## Mg2CdZn2S5 in I-4m2
r2SCAN's bands fitted to HSE06's (with spin-orbit coupling) results
input bandgap (HSE06+SOC): 3.40 eV

## CsAg(SeO4)2 in C2/m
r2SCAN's bands fitted to HSE06's (with spin-orbit coupling) results
input bandgap (HSE06+SOC): 2.06 eV

## CuCdAlS3 in Cm
r2SCAN's bands fitted to HSE06's (with spin-orbit coupling) results
input bandgap (HSE06+SOC): 1.92 eV

## MgCN2 in R-3m, temperature: 900, bands: hse06, carriers: holes, doping: 19
r2SCAN's bands fitted to HSE06's (with spin-orbit coupling) results
input bandgap (HSE06+SOC): 5.08 eV

## Mg5CdO6 in P-3m1, temperature: 900, bands: hse06, carriers: electrons, doping: 19
r2SCAN's bands fitted to HSE06's (with spin-orbit coupling) results
input bandgap (HSE06+SOC): 4.10 eV

## Pb2MgO3 in Pnma
r2SCAN's bands fitted to HSE06's (with spin-orbit coupling) results
input bandgap (HSE06+SOC): 2.53 eV

## ZnInAsTe in R3m
r2SCAN's bands fitted to HSE06's (with spin-orbit coupling) results
input bandgap (HSE06+SOC): 0.81 eV

## NaBiTe2 in R-3m
r2SCAN's bands fitted to HSE06's (with spin-orbit coupling) results
input bandgap (HSE06+SOC): 0.75 eV

## CuGaTeS in Cc
r2SCAN's bands fitted to HSE06's (with spin-orbit coupling) results
input bandgap (HSE06+SOC): 1.62 eV

## Cs2AgTaTe4 in Fddd
r2SCAN's bands fitted to HSE06's (with spin-orbit coupling) results
input bandgap (HSE06+SOC): 2.08 eV

## BeAl2SiN4 in Pc, temperature: 900, bands: hse06, carriers: holes, doping: 19
r2SCAN's bands fitted to HSE06's (with spin-orbit coupling) results
input bandgap (HSE06+SOC): 6.42 eV

## CdAlSbTe in R3m
r2SCAN's bands fitted to HSE06's (with spin-orbit coupling) results
input bandgap (HSE06+SOC): 1.74 eV

## CsTeSe3 in P2_1/c
r2SCAN's bands fitted to HSE06's (with spin-orbit coupling) results
input bandgap (HSE06+SOC): 1.27 eV

## HgCd4Ga2Se8 in I-4m2, temperature: 600, bands: hse06, carriers: electrons, doping: 19
r2SCAN's bands fitted to HSE06's (with spin-orbit coupling) results
input bandgap (HSE06+SOC): 1.40 eV

## Cu2CdGeSe3S in Cm
r2SCAN's bands fitted to HSE06's (with spin-orbit coupling) results
input bandgap (HSE06+SOC): 0.97 eV

## MgZn2Te3 in Imm2
r2SCAN's bands fitted to HSE06's (with spin-orbit coupling) results
input bandgap (HSE06+SOC): 2.27 eV

## Cd3Te2S in Cc, temperature: 600, bands: hse06, carriers: electrons, doping: 19
r2SCAN's bands fitted to HSE06's (with spin-orbit coupling) results
input bandgap (HSE06+SOC): 1.29 eV

## ordered KTe0.5Se1.5 in P2_1/c
r2SCAN's bands fitted to HSE06's (with spin-orbit coupling) results
input bandgap (HSE06+SOC): 2.46 eV

## CuZn2GaTe4 in I-42m
r2SCAN's bands fitted to HSE06's (with spin-orbit coupling) results
input bandgap (HSE06+SOC): 1.45 eV

## Pb3CdSe4 in R-3m, temperature: 600, bands: hse06, carriers: electrons, doping: 19
r2SCAN's bands fitted to HSE06's (with spin-orbit coupling) results
input bandgap (HSE06+SOC): 0.43 eV

## CuGa5Te8 in P-42m
r2SCAN's bands fitted to HSE06's (with spin-orbit coupling) results
input bandgap (HSE06+SOC): 0.78 eV

## Mg3V2O8 in Cmce
r2SCAN's bands fitted to HSE06's (with spin-orbit coupling) results
input bandgap (HSE06+SOC): 5.10 eV

## Zn2Sn2AsP3 in C2
r2SCAN's bands fitted to HSE06's (with spin-orbit coupling) results
input bandgap (HSE06+SOC): 1.37 eV

## HgBeTe2 in I-42d
r2SCAN's bands fitted to HSE06's (with spin-orbit coupling) results
input bandgap (HSE06+SOC): 1.56 eV

## Zn2OS in I-42d
r2SCAN's bands fitted to HSE06's (with spin-orbit coupling) results
input bandgap (HSE06+SOC): 2.48 eV

## chalcopyrite AgInS2 in I-42d, temperature: 600, bands: hse06, carriers: electrons, doping: 19
r2SCAN's bands fitted to HSE06's (with spin-orbit coupling) results
input bandgap (HSE06+SOC): 1.48 eV

## K2Mg3SiP4 in Ibam, temperature: 900, bands: hse06, carriers: holes, doping: 19
r2SCAN's bands fitted to HSE06's (with spin-orbit coupling) results
input bandgap (HSE06+SOC): 2.25 eV

## PbSnO3 in R-3
r2SCAN's bands fitted to HSE06's (with spin-orbit coupling) results
input bandgap (HSE06+SOC): 2.04 eV

## ordered ZnTe0.5Se0.5 in R3m
r2SCAN's bands fitted to HSE06's (with spin-orbit coupling) results
input bandgap (HSE06+SOC): 1.18 eV

## ordered CdSe0.5S0.5 in Pna2_1, temperature: 600, bands: hse06, carriers: electrons, doping: 19
r2SCAN's bands fitted to HSE06's (with spin-orbit coupling) results
input bandgap (HSE06+SOC): 1.77 eV

## Cs2SiSe3 in C2/m
r2SCAN's bands fitted to HSE06's (with spin-orbit coupling) results
input bandgap (HSE06+SOC): 3.15 eV

## AgZn2InS4 in I-4, temperature: 900, bands: hse06, carriers: holes, doping: 19
r2SCAN's bands fitted to HSE06's (with spin-orbit coupling) results
input bandgap (HSE06+SOC): 2.10 eV